{"formula": "VNi", "sg": "P4/mmm", "case": "(1 1 0) surface plane, t_film = 5.3 Å", "xc": "HSE06", "computed Eg [eV]": 0.0}
{"formula": "TiAg", "case": "thin (101)-oriented layer, roughly 14 Å in thickness, outermost Ag sites occupied by Au", "xc": "HSEsol", "computed Eg [eV]": 0.0}
{"formula": "BiRhBr6", "sg": "C2", "case": "2D form, layer count 1", "xc": "LDA", "computed Eg [eV]": 1.5}
{"formula": "TaSeS", "sg": "Cm", "xc": "rev-vdW-DF2", "computed Eg [eV]": 0.0, "experiment": "TaSeS (phase not stated): band gap 0 eV (a metal, no gap)"}
{"formula": "SnSTe", "sg": "Imma", "xc": "PBEsol", "computed Eg [eV]": 0.0}
{"formula": "Na3AgAu2C6", "sg": "C2/m", "xc": "HSEsol", "computed Eg [eV]": 1.8}
{"formula": "ordered BaPdSe1.5S0.5", "sg": "Pm", "xc": "GW (G0W0@r2SCAN)", "computed Eg [eV]": 0.8}
{"formula": "SrMnZrN3", "sg": "P21/m", "case": "(0 1 0) surface plane, t_film = 9.9 Å", "xc": "HISS", "computed Eg [eV]": 1.2}
{"formula": "RhPt8Pd2", "sg": "C2/m", "case": "(1 0 0) surface plane, t_film = 13.6 Å", "xc": "MVS", "computed Eg [eV]": 0.0}
{"formula": "melilite-type Sr2CdGe2OS6", "xc": "r2SCAN", "computed Eg [eV]": 2.9, "experiment": "band gap 3.13 eV (tetragonal)"}
{"formula": "Co4NiAg3", "sg": "Cmmm", "xc": "PBEsol+DMFT", "computed Eg [eV]": 0.0}
{"formula": "Li2SrSe2", "sg": "P-3m1", "case": "(11-20) surface plane, t_film = 8.6 Å", "xc": "LDA", "computed Eg [eV]": 2.5}
{"formula": "Al2Se3", "case": "(110) film, about 7 Å thick", "xc": "HSE06", "computed Eg [eV]": 3.2}
{"formula": "BaSrPtO3", "sg": "C2/m", "case": "(1 0 0) surface plane, t_film = 6.5 Å", "xc": "HSE06", "computed Eg [eV]": 2.0}
{"formula": "SrRh2Al2", "sg": "P4/nmm", "case": "(1 0 0) surface plane, t_film = 6.5 Å", "xc": "PBEsol", "computed Eg [eV]": 0.0}
{"formula": "SrGaTaO5", "sg": "C2/c", "xc": "WC", "computed Eg [eV]": 3.5}
{"formula": "CdZn2Se3", "sg": "Cc", "case": "(010) surface, 18.4 Å film", "xc": "HSE06", "computed Eg [eV]": 2.3}
{"formula": "MgSc3Pd2", "case": "thin (110)-oriented layer, roughly 12 Å in thickness, outermost Mg sites occupied by Cd", "xc": "HSE06", "computed Eg [eV]": 0.0}
{"formula": "Al5GaSe6", "sg": "Cm", "xc": "SCAN0", "computed Eg [eV]": 2.9}
{"formula": "YZrAs", "case": "thin (100)-oriented layer, ~8 Å thick, indexed on the ordered crystal's axes", "xc": "r2SCAN", "computed Eg [eV]": 0.0}
{"formula": "ordered InTe0.5Se0.5", "sg": "P-3m1", "xc": "HSEsol", "computed Eg [eV]": 0.8}
{"formula": "CaMgGa2Al", "case": "thin (100)-oriented layer, roughly 11 Å in thickness, outermost Al sites occupied by Sn", "xc": "LDA", "computed Eg [eV]": 0.0}
{"formula": "Fr2VOF5", "sg": "I4mm", "case": "(100) surface, 12.7 Å film", "xc": "HISS+SOC", "computed Eg [eV]": 5.5}
{"formula": "La2Ni2Zn", "sg": "Immm", "case": "(1 0 0) surface plane, t_film = 6.5 Å", "xc": "HSE06", "computed Eg [eV]": 0.0}